* Tl5Ag4Te4 (space group C2/m): r2SCAN+rVV10 formation energy -0.17 eV/atom
* K$_3$NaW$_2$O$_8$ (space group C2/c, monoclinic): r2SCAN+rVV10 formation energy -2.38 eV/atom
* Hf3Pd12Zn (space group P4/mmm): r2SCAN formation energy -0.77 eV/atom
* CaMgS$_2$ (space group P3m1, trigonal): r2SCAN formation energy -1.93 eV/atom
* GaAlSb$_2$ (space group R3m, rhombohedral): HSE06 formation energy -0.27 eV/atom
* SiTeS (space group C2/m, monoclinic): HSE06 formation energy -0.42 eV/atom
* ZrZn$_3$ (space group Pm$\bar{3}$m, cubic), nonmagnetic calculation: r2SCAN formation energy -0.28 eV/atom
* ScNiAl$_2$ (space group Cmcm, orthorhombic): r2SCAN formation energy -0.69 eV/atom